Computed values

Q: What does transition-state theory on optB88-vdW//r2SCAN+rVV10 give for the reaction [CH3S]* + Ru(EtCp)2 → EtCp* + [CH3S]Ru(EtCp) (Ru(EtCp)2 = bis(ethylcyclopentadienyl)ruthenium) at a full inhibitor layer of methanethiol (bound by MeSH → CH3S* + ½ H2; 6.3 per nm²) on bare Ru(0001) surface (supercell area 1.57 nm², p_gas = 10 Pa) (remark: not checked against measurements; from a constrained structure, not a true saddle; with estimated vibrations)?
A: The log10 of the site-normalised net rate (s⁻¹) at 150 °C, parallel reactions not considered is -44.1, the log10 of the site-normalised net rate (s⁻¹) at 250 °C, parallel reactions not considered is -36.0 and the log10 of the site-normalised net rate (s⁻¹) at 350 °C, parallel reactions not considered is -30.4.

Q: What does harmonic transition-state theory on r2SCAN+rVV10//rev-vdW-DF2 give for the transfer of one I atom from adsorbed Al(N(CH3)2)I2 to the Al-terminated γ-TiAl(110) surface to leave adsorbed Al(N(CH3)2)I (remark: the same calculation in rev-vdW-DF2 missed its lab check on barriers; the slab's lower magnetic state isn't used)?
A: The log10 of the forward rate constant in s⁻¹ at 200 °C is 11.7, the log10 of the forward rate constant in s⁻¹ at 300 °C is 11.9, the log10 of the forward rate constant in s⁻¹ at 400 °C is 11.9, the log10(k_rev/s⁻¹) at 300 °C, per site at unit coverages is 11.3 and the common logarithm of the reaction probability per molecule striking the surface from the gas at 300 °C is 0.0.

Task: estimate the PBE0-D3(BJ)//ωB97X-D3(BJ) result for the gas-phase DEA channel Al(SiH3)Cl2 + e⁻ → AlCl2⁻ + SiH3 (remark: not checked against measurements).
Answer: 0 K thermochemical threshold energy 0.69 eV

Task: estimate the RPBE//r2SCAN+rVV10 result for the reaction H2(g) + Cl* → H* + HCl(g) (exchange with a surface group; the two bonds swap partners) at a surface Si atom on strained Si(001)-2x1:Cl (+3.0% in-plane, negative for compression) (2.51 nm² surface cell) (remark: not checked against measurements).
Answer: precursor-state adsorption energy before reaction (negative = bound) 0.01 eV, overall reaction energy, from separated reactants to separated products 0.53 eV, reaction energy to the adsorbed product state, referenced to the separated reactants, before desorption 0.58 eV and ΔE_des of the gaseous product -0.05 eV

Task: estimate the B2GP-PLYP-D3(BJ)//ωB97X-D3(BJ) result for gaseous GeCl3(OH) (name: trichloro(hydroxy)germane) (remark: not checked against measurements).
Answer: vertical ionization potential 11.90 eV, adiabatic ionization potential 11.21 eV, vertical electron affinity EA_v 0.22 eV, adiabatic electron affinity 1.61 eV and vertical photodetachment energy of the anion 3.43 eV

Task: estimate the r2SCAN+rVV10 on rescaled rev-vdW-DF2 geometries result for atomic O on the Si-terminated tetragonal MoSi2(112) surface (1.2 O atoms/nm², most stable site) (remark: the same calculation in rev-vdW-DF2 missed its lab check on pure metals).
Answer: E_ads(O) vs. H2O(g) − H2(g) (exothermic if < 0) -1.00 eV

Q: What does harmonic transition-state theory on optB88-vdW//rev-vdW-DF2 give for N(CH3)3* dissociation to CH3N(CH2)CH3* + H* at the (111) surface of iridium (remark: the same calculation in rev-vdW-DF2 missed its lab check on barriers)?
A: The log10 of the forward rate constant in s⁻¹ at 200 °C is 4.7, the log10 of the forward rate constant in s⁻¹ at 300 °C is 6.1, the log10 of the forward rate constant in s⁻¹ at 400 °C is 7.1, the log10(k_rev/s⁻¹) at 300 °C, per site at unit coverages is 3.3 and the common logarithm of the reaction probability per molecule striking the surface from the gas at 300 °C is -0.1.

Task: estimate the PBE0-D3(BJ)//ωB97X-D3(BJ) result for the gas-phase reaction e + W(CO)5(N2) → CO⁺ + W(CO)4(N2) + 2e (remark: not checked against measurements).
Answer: 0 K thermochemical threshold energy 15.97 eV

Q: What does rev-vdW-DF2 give for an ordered monolayer of the thiol C11H24S (R-SH → RS* + ½ H2, R = undecyl) on bare Cu(100) (4.51 molecules per nm², 2 per cell) (remark: not checked against measurements)?
A: The WF of the uncoated surface is 4.81 eV.

Q: What does PBEsol on HSE06 geometries give for the O_i–Al_Ga complex in ZnGaInO4 [P2/m, #10] (Ga and Zn ordered in rows, charge +1, spin 1/2, about Cs symmetry, nucleus: In with 6 O at 2.09 to 2.27 Å, 3.01 Å from the atom with the most spin, mean of 2 alike) (remark: the isotropic part lacks core polarization)?
A: The isotropic part of the ¹¹⁵In hyperfine interaction is -48.4 MHz and the ¹¹⁵In anisotropic HF coupling A_aniso (A∥ = A_iso + 2A_aniso) is 5.98 MHz.

Task: estimate the DFT-r2SCAN result for Zn-Hf co-doped wurtzite GaN with 12.5% Zn and 12.5% Hf on the cation sites (zero pressure, one Ga36Zn6Hf6N48 SQS, single-domain state) (remark: not checked against measurements).
Answer: stress-form piezoelectric constant (e33) 1.35 C/m², stress-form piezoelectric constant (e31) -0.52 C/m², stress-form piezoelectric constant (e15) -0.25 C/m² and e31,f piezoelectric coefficient of a substrate-clamped film -1.04 C/m²

Task: estimate the DFT-r2SCAN result for the fcc Ir(111)–fcc Ir(111) contact with a bcc Nb(110) interlayer 4 monolayers thick (layers given from bottom to top, coincidence supercell of 6:5:6 surface cells, strain ≤ 0.8%, close-packed directions rotated by 19° then 19° from one crystal to the next, both leads in the same orientation) (remark: an idealized interface).
Answer: net charge per unit area of the bottom Ir from Bader analysis -6.2 e/nm², Bader net charge per nm² of interface, Nb 12.5 e/nm² and σ_Bader(Ir, top) -6.2 e/nm²

Q: What does r2SCAN ΔSCF on r2SCAN+rVV10 geometries give for a Cl atom (bonded to Si of the surface) of reacted MoOCl4 (split into Cl3MoO (on O) and Cl (on Si)) on SiO2 (amorphous, 4.1 surface F per nm²) (surface concentration Γ = 0.69 nm⁻²) (remark: its lab check passed, but had no case like this; one small patch, and a learned potential made the glass; the surface is metastable, as it has a lower form; other products may be lower)?
A: The EB(Cl 2p3/2) (adsorbate-free surface E_vac = 0, calibrated to one experimental line) is 206.06 eV.

Q: What does harmonic transition-state theory on optB88-vdW//rev-vdW-DF2 give for the bond-breaking step CH3OH* → CH3O* + hydrogen adatom on rhodium (111) with a preadsorbed CH2CHCH2 density of 3.0 nm⁻² (surface cell area 1.01 nm²) (remark: the same calculation in rev-vdW-DF2 missed its lab check on clean surfaces' barriers)?
A: The log10 of the forward rate constant in s⁻¹ at 200 °C is 5.9, the log10 of the forward rate constant in s⁻¹ at 300 °C is 6.9, the log10 of the forward rate constant in s⁻¹ at 400 °C is 7.5 and the log10(k_rev/s⁻¹) at 300 °C, per site at unit coverages is 7.0.

Q: What does PBE0-D3(BJ)//ωB97X-D3(BJ) give for the gas-phase dissociative ionization e⁻ + Cu(OH)(Me-amd) → Cu(OH)⁺ + Me-amd + 2 e⁻ (Me-amd: N,N'-dimethylacetamidinato) (remark: not checked against measurements)?
A: The 0 K thermochemical threshold energy is 11.91 eV.

Q: What does DFT-PBEsol give for vacancy-compensated 12.5 cation% La-doped ZrO2 in the polar Pca21 structure (3.12% of O sites vacant, dopants grouped on neighbouring cation sites) (mechanically free, Zr28La4O62 cell, monodomain, long axis as 1, polarization as 3, sign of P taken from the fluorite reference) (remark: not checked against measurements; the polar phase is strongly distorted)?
A: The stress-form piezoelectric constant (e33) is 1.03 C/m², the stress-form piezoelectric constant (e31) is 0.80 C/m², the stress-form piezoelectric constant (e32) is -0.42 C/m², the stress-form piezoelectric constant (e15) is 0.49 C/m² and the stress-form piezoelectric constant (e24) is 1.08 C/m².